First-principles data

Within vdW-DF-cx, AgCu2PSe4 [I-42m] is found to have a V/N of 22 Å³ per atom.
Within PBEsol, RuAl5 [Pmmm] (remark: without LO-TO splitting) is found to have an ω_max(Γ) of 424 1/cm.